Calculated properties

Crystal & Symmetry & Functional & Remark & Result \\
\hline
Ni$_2$PdGe$_4$ & R$\bar{3}$m & r2SCAN & - & elastic constant (C11) 196 GPa; elastic constant (C12) 122 GPa; elastic constant (C13) 83.3 GPa; elastic constant (C33) 259 GPa; elastic constant (C44) 61.9 GPa; elastic constant (C14) 1.3 GPa \\
Cs$_2$LiScBi$_2$ & Ibam & r2SCAN+rVV10 & - & electrons per atom (filled shells, Bi 6p) 4.5; band centre from the valence band top (filled shells, Bi 6p) -1.26 eV \\
Mn$_2$Pd$_8$Ga & Immm & r2SCAN & - & field gradient Vzz (Mn) -0.17 ×10²¹ V/m²; field gradient's asymmetry (Mn) 0.96; quadrupole coupling size (Mn) 1.40 MHz; highest NQR line (Mn) 0.372 MHz; field gradient Vzz (Ga) 1.35 ×10²¹ V/m²; field gradient's asymmetry (Ga) 0.46 \\
V$_3$O$_5$F & C2/m & HSE06 & - & sizes of the largest moments within atomic spheres (V) 1.49 μB \\
TaNiRuPd & Pmmm & r2SCAN & - & bulk modulus 251 GPa \\
Mg$_5$Ni & Pmma & r2SCAN & - & resistivity times mean free path along worst axis 15.1 ×10⁻¹⁶ Ω m² \\
BaIr2Si2 & P21/c & r2SCAN & - & elastic constant (C44) 58.8 GPa; elastic constant (C55) 62.1 GPa; elastic constant (C66) 66.4 GPa; elastic constant (C15) 8.9 GPa; elastic constant (C25) -7.7 GPa; elastic constant (C35) 7.7 GPa \\
CuPd$_4$Se$_8$ & F$\bar{4}$3m & r2SCAN & - & mean Bader charge (Cu) 0.46 e; mean Bader charge (Pd) 0.33 e; mean Bader charge (Se) -0.22 e \\
PtSe2Cl2 & C2/m & r2SCAN+rVV10 & - & hole mass (along b) 0.40 m_e; hole mass (along c) 0.72 m_e; hole mass (normal to the bc plane) 4.8 m_e \\
Sr$_5$SeS$_4$ & C2/m & r2SCAN+rVV10 & - & electron density of states mass 1.0 m_e; effective density of conduction states at 300 K 2.6e+19 per cm³; distance to the next conduction band 1.17 eV; hole mass 0.94 m_e; hole density of states mass 1.1 m_e; effective density of valence states at 300 K 3.1e+19 per cm³ \\
VWCo$_6$ & P$\bar{6}$m2 & r2SCAN & - & field gradient Vzz (V) -0.98 ×10²¹ V/m²; field gradient's asymmetry (V) 0.00; quadrupole coupling size (V) 1.23 MHz; highest NQR line (V) 0.263 MHz; field gradient Vzz (W) -4.69 ×10²¹ V/m²; field gradient's asymmetry (W) 0.00 \\
scandium ruthenium palladium carbide Sc2RuPdC & P4/mmm, tetragonal & r2SCAN & - & electrons per atom (filled shells, Sc 3d) 1.7; band centre from the Fermi level (filled shells, Sc 3d) -2.36 eV; electrons per atom (filled shells, Ru 4d) 7.0; band centre from the Fermi level (filled shells, Ru 4d) -2.64 eV; electrons per atom (filled shells, Pd 4d) 9.3; band centre from the Fermi level (filled shells, Pd 4d) -3.05 eV \\
Na$_2$CaTeS$_4$ & Imma & r2SCAN shifted to the HSE06 gap & - & refractive index at 589 nm (along a) 3.64; refractive index at 589 nm (along b) 3.10; refractive index at 589 nm (along c) 3.33 \\
Y$_2$B$_5$ & P2$_1$/c & r2SCAN & - & states at the Fermi level per eV per atom of its element (Y 4d) 0.39; states at the Fermi level per eV per atom of its element (B 2p) 0.080 \\
ZrCo$_3$B & Pm$\bar{3}$m & r2SCAN & - & field gradient Vzz (Zr) 2.13 ×10²¹ V/m²; field gradient's asymmetry (Zr) 0.00; quadrupole coupling size (Zr) 9.05 MHz; highest NQR line (Zr) 2.71 MHz; field gradient Vzz (Co) -1.75 ×10²¹ V/m²; field gradient's asymmetry (Co) 0.68 \\
Ti$_2$Pd$_3$Sn & P$\bar{3}$m1 & r2SCAN & - & nearest neighbours (Ti–Pd) 2.59 Å; nearest neighbours (Pd–Sn) 2.75 Å \\
SrCa$_2$V$_2$O$_8$ & R$\bar{3}$ & r2SCAN & - & mean Bader basin volume (Sr) 16.8 Å³; mean Bader basin volume (Ca) 11.7 Å³; mean Bader basin volume (V) 7.2 Å³; mean Bader basin volume (O) 14.4 Å³ \\
Yb$_2$SiS$_4$ & P2$_1$/m & r2SCAN shifted to the HSE06 gap & - & refractive index at 589 nm (along b) 2.65; refractive index at 589 nm (nearly perpendicular to the bc plane) 2.84; refractive index at 589 nm (at 4° from c) 3.34 \\
K$_3$CoRh$_2$Se$_6$ & C2/m & r2SCAN & - & formation energy -0.81 eV/atom \\
K2U2VSe6 & C2/m & r2SCAN+rVV10 & - & field gradient Vzz (K) -1.65 ×10²¹ V/m²; field gradient's asymmetry (K) 0.10; quadrupole coupling size (K) 2.41 MHz; highest NQR line (K) 1.21 MHz; field gradient Vzz (V) -2.02 ×10²¹ V/m²; field gradient's asymmetry (V) 0.08 \\
C$_4$H$_{10}$BaN$_8$O$_6$ & P$\bar{1}$ & r2SCAN+rVV10 & - & energy above hull 249 meV/atom; cohesive energy 4.48 eV/atom; density 2.36 g/cm³ \\
La(SH)S & P2$_1$/m & r2SCAN & elastically unstable & elastic constant (C46) 0.2 GPa \\
CsCaICl$_2$ & P4/mmm & r2SCAN+rVV10 & - & formation energy -2.38 eV/atom \\
K$_2$GeS$_6$O$_{21}$ & P$\bar{3}$ & r2SCAN & - & formation energy -1.50 eV/atom \\
V$_2$I$_3$Br & C2/m & r2SCAN+U+rVV10 & - & calculated band gap 2.73 eV \\
MgZrInGa & Pmmm & r2SCAN & - & states at the Fermi level per eV per atom of its element (Zr 4d) 0.75; states at the Fermi level per eV per atom of its element (In 5s) 0.033; states at the Fermi level per eV per atom of its element (In 5p) 0.15; states at the Fermi level per eV per atom of its element (Ga 4s) 0.035; states at the Fermi level per eV per atom of its element (Ga 4p) 0.13 \\
Cr$_3$CP & Cmcm & r2SCAN & - & shear modulus 112 GPa; Young's modulus 263 GPa; Poisson ratio 0.18; density 5.86 g/cm³; hydrostatic bulk modulus 134 GPa; universal anisotropy index 0.38 \\
SrAu$_3$Bi$_3$ & P6$_3$/m & r2SCAN+rVV10 & - & absorption of a small sphere in water (400 to 700 nm) 14 μm²/μm³; absorption of a small sphere in water (700 to 1350 nm) 4.5 μm²/μm³ \\
HfV$_6$Ge$_6$ & P6/mmm & r2SCAN & - & states at the Fermi level per eV per atom of its element (Hf 5d) 0.17; states at the Fermi level per eV per atom of its element (V 3d) 0.73; states at the Fermi level per eV per atom of its element (Ge 4s) 0.007; states at the Fermi level per eV per atom of its element (Ge 4p) 0.079 \\
Li$_4$PmHo$_3$Te$_8$ & R$\bar{3}$m & r2SCAN+rVV10 & - & mean electron effective mass 0.42 m_e \\
Sc5GaS4 & I4/m & r2SCAN & - & states at the Fermi level 0.34 per eV per atom \\
ScZrAs$_2$ & I4$_1$/amd & r2SCAN & - & band centre from the Fermi level (filled shells, As 4p) -3.61 eV \\